Calculations on Ti7Fe4Co2 (C2/m, #12) (at a pressure of 6 GPa) with r2SCAN (remark: doubtful) yield a mean atomic volume of 13.4 Å³ per atom. With r2SCAN, we obtain for YCuPb (P63/mmc) a lowest zone-center optical phonon frequency (negative if imaginary) of -90.49 cm⁻¹. Calculations on Nb2MoReSe8 (P3m1, #156) (-3% biaxial strain parallel to (0001), zero out-of-plane strain) with HSE06 yield a calculated band gap of 0.00 eV. With PBEsol, we obtain for TiTaCo3Ag (R3m, #160) a ΔH_f of 0.05 eV atom⁻¹. Calculations on Ga3AlNSb3 (R3m, #160) with SevenNet-l3i5 (machine-learned potential) yield a lowest zone-center optical phonon frequency (negative if imaginary) of -157.6 cm⁻¹. With HSE06+D3(BJ), we obtain for C26H26S2 (P-1, #2) (remark: doubtful: the cell isn't fully relaxed) a calculated band gap of 3.18 eV. Calculations on AlPSSe3 (P1, #1) with r2SCAN yield a ΔH_f of -0.54 eV atom⁻¹. Calculations on Ag3TlGa2Se6 (C2/m, #12) with HSE06 (remark: doubtful: it includes the strain energy of another functional's geometry) yield a ΔH_f of -0.28 eV atom⁻¹. With r2SCAN+D3(BJ), we obtain for C7H6N4S (P-1, #2) (remark: without LO-TO splitting) a highest-frequency Γ mode without LO–TO splitting of 3149 cm⁻¹. With r2SCAN, we obtain for BaCaTi2O6 (Pmm2) (+1.2% biaxial strain in the (100) plane) a calculated minimum vertical band gap of 2.973 eV. Calculations on ordered Ga0.125Al0.875P0.25As0.75 (Pm, #6) with LDA (remark: doubtful: it includes the strain energy of another functional's geometry) yield a ΔH_f of -0.47 eV atom⁻¹. With PBEsol, we obtain for YLu2As3 (I4/mmm, #139) a ΔH_f of -1.50 eV atom⁻¹. With r2SCAN+D3(BJ), we obtain for C4H4N6S2 (C2/c) (at 4 GPa) a lowest zone-center optical phonon frequency (negative if imaginary) of 61.67 cm⁻¹. With PBEsol, we obtain for Co3AuSn2 (P-3m1, #164) (FM) a cell length a of 4.304 angstrom, a cell length c of 5.344 angstrom, a ρ of 11.84 g/cm³ and an average distance from each atom to its closest neighbor of 2.584 angstrom. With LDA+SOC, we obtain for PdIn6 (P4/mmm, #123) a calculated band gap of 0.00 eV. Calculations on Ba2CoCuN (P4/mmm) (on the lattice of Ba2CoAuN) with r2SCAN (remark: doubtful) yield a total magnetic moment per atom of 0.03 μ_B/atom.